Simulation summary

We ran a mean-field microkinetic model on optB88-vdW//rev-vdW-DF2 (worse than guessing on published processes) on thermal ALD of iridium on (211)-oriented iridium by consecutive exposures to Ir(C2H4)2(acetylacetonate), O3 and H2 (doses: 10 Pa for 2 s then 100 Pa for 10 s then 100 Pa for 10 s, with 5 s purges, acac: acetylacetonate) (remark: this model missed its lab check; every site acts as a step edge in the model; the model has no sink for the precursor's carbon, so any that stays limits growth; etching; that may be false, as this functional puts deposition too far uphill; the outcome rests on a by-product's vapour pressure, which is very unsure; etching may be this functional's error) and found that its net Ir growth per cycle (400 °C) is -0.21 atoms/nm².